Simulation summary

We ran HSE06 on BiHg2BeF7 (space group Pc) (remark: without LO-TO splitting) and found that its highest zone-center phonon is 932 cm-1.

We ran r2SCAN+rVV10, for the best-conducting or the mean polarisation on 1T-SiTe2 (space group P-3m1) and found that its energy of the lowest plasmon for the best-conducting or the mean polarisation is 17.65 eV.

When KNaHF (space group R3m) is calculated with r2SCAN+rVV10, the volume is 16 Å³/atom.

When SnGeO3 (space group R-3) (start: r²SCAN) is calculated with G₀W₀@r2SCAN, the least direct gap by G0W0 from r2SCAN is 4.51 eV and the excess of the least direct gap over the band gap by G0W0 from r2SCAN is 1.02 eV.